[PBEsol] hexagonal lanthanum nickel iodide (La2Ni2I) (space group #187), -2.25% biaxial strain in the (11-20) plane: εzz (z normal to the (11-20) plane) = 2.849 %
[PBE] AgCrSe2 (space group R3m), -1.5% biaxial strain in the (11-20) plane: εzz (z normal to the (11-20) plane) = 1.528 %
[PBE] hexagonal ordered Ge1.5Si1.5N4 (space group #174), +0.8% biaxial strain in the (11-20) plane: εzz (z normal to the (11-20) plane) = -0.629 %
[PBE] trigonal silver lead oxide (Ag5Pb2O6) (space group #162), -1% biaxial strain in the (11-20) plane: εzz (z normal to the (11-20) plane) = 1.278 %